Formula  Case  Functional  Remark  Result
amorphous SiO2 surface with an OH density of 4.1 nm⁻²  reaction Ru(acac)2(CO)2 → Ru(acac)2(CO)* + CO (Ru(acac)2(CO)2 = bis(acetylacetonato)dicarbonylruthenium) at a full inhibitor layer of acetic acid (bound by AcOH + OH* → C2H3O2* + H2O; 3.4 per nm²), less one molecule per cell,, lateral cell area 1.45 nm², under 10 Pa of gas  transition-state theory on rev-vdW-DF2//r2SCAN+rVV10  not checked against measurements; one patch of a glass that a learned potential made; the slab has a lower form; with estimated vibrations  log10 of the first-order rate constant for reaction of the adsorbed species, in s⁻¹, at 250 °C -10.2
amorphous HfO2 with 6.7 OH per nm²  reaction O-H* + Ru(EtCp)(dmpd) → O-Ru(dmpd)* + EtCpH (Ru(EtCp)(dmpd) = (2,4-dimethylpentadienyl)(ethylcyclopentadienyl)ruthenium), 1.19 nm² cell, gas at 10 Pa  transition-state theory on ωB97M-V//r2SCAN+rVV10  r2SCAN+rVV10 missed its lab check on sticking probabilities; crowded by its periodic images; one patch of a glass that a learned potential made; with estimated vibrations  log10 of the first-order rate constant for reaction of the adsorbed species, in s⁻¹, at 250 °C -11.9
amorphous Si3N4 with 4.3 NH2 and 4.3 NH per nm²  reaction N-H* + SiHCl3 → N-SiCl3* + H2, 1.16 nm² cell, gas at 10 Pa  transition-state theory on optB88-vdW//r2SCAN+rVV10  r2SCAN+rVV10 missed its lab check on sticking probabilities; includes a surface proton's move; its edge-sharing tetrahedra may be unusually reactive; one patch of a glass that a learned potential made; other bonds change too; the slab has a lower form; with estimated vibrations  log10 of the first-order rate constant for reaction of the adsorbed species, in s⁻¹, at 250 °C 3.9
bare Ru(0001) slab  reaction Hf(OiPr)4 → Hf(OiPr)3* + OiPr* (Hf(OiPr)4 = tetraisopropoxohafnium) at a full inhibitor layer of butanethiol (bound by BuSH → C4H9S* + ½ H2; 5.7 per nm²), lateral cell area 1.57 nm², under 10 Pa of gas  transition-state theory on rev-vdW-DF2//r2SCAN+rVV10  not checked against measurements; a surface atom is drawn up, over an unknown barrier; from a constrained structure, not a true saddle; its electronic state is in doubt; with estimated vibrations  log10 of the first-order rate constant for reaction of the adsorbed species, in s⁻¹, at 250 °C -69.8
amorphous Al2O3 with 7.2 OH per nm²  reaction O-H* + MoO2Cl2 → O-MoO2Cl* + HCl at a full inhibitor layer of benzenethiol (bound by PhSH + OH* → C6H5S* + H2O; 2.7 per nm²), less one molecule per cell,, 1.11 nm² cell, gas at 10 Pa  transition-state theory on rev-vdW-DF2//r2SCAN+rVV10  not checked against measurements; one patch of a glass that a learned potential made; the slab has a lower form; with estimated vibrations  log10 of the first-order rate constant for reaction of the adsorbed species, in s⁻¹, at 400 °C 3.2